Simulation summary

compound  case  functional  result
reaction intermediate of TaBr5 + Al(CH3)2Cl → TaBr4Cl + Al(CH3)2Br (ligand exchange, gas phase)  total spin 0, having both the existing and the new bonds  ωB97X-D3(BJ)  Ta-Br distance (bond that the reaction breaks) 2.68 Å; Ta-Br Mayer bond order (bond that the reaction breaks) 0.62; Al-Cl distance (bond that the reaction breaks) 2.30 Å; Al-Cl Mayer bond order (bond that the reaction breaks) 0.59; Ta-Cl distance (bond that the reaction forms) 2.54 Å; Ta-Cl Mayer bond order (bond that the reaction forms) 0.60
first-order saddle point on the gas-phase ligand-exchange pathway from TaBr5 + SiH2Cl2 to TaHBr4 + SiHBrCl2  along the singlet reaction coordinate  ωB97X-D3(BJ)  Ta-Br distance (breaking bond) 2.69 Å; Ta-Br Mayer bond order (breaking bond) 0.55; Si-H distance (breaking bond) 1.68 Å; Si-H Mayer bond order (breaking bond) 0.43; Ta-H distance (forming bond) 1.87 Å; Ta-H Mayer bond order (forming bond) 0.46
first-order saddle point on the gas-phase ligand-exchange pathway from TaBr5 + SiH2Cl2 to TaBr4Cl + SiH2BrCl  along the singlet reaction coordinate  ωB97X-D3(BJ)  Ta-Br distance (breaking bond) 2.63 Å; Ta-Br Mayer bond order (breaking bond) 0.67; Si-Cl distance (breaking bond) 2.31 Å; Si-Cl Mayer bond order (breaking bond) 0.68; Ta-Cl distance (forming bond) 2.55 Å; Ta-Cl Mayer bond order (forming bond) 0.56
TaBr5 + SiCl4 → TaBr4Cl + SiBrCl3 (gas-phase ligand exchange)  -  ωB97X-D3(BJ)  Ta-Br distance (reacting bond in the first reactant) 2.46 Å; Ta-Br Mayer bond order (reacting bond in the first reactant) 1.15; Hirshfeld charge on the Ta in the first reactant 0.48 e; Si-Cl distance (reacting bond in the second reactant) 2.02 Å; Si-Cl Mayer bond order (reacting bond in the second reactant) 1.25; Hirshfeld charge on the Si in the second reactant 0.34 e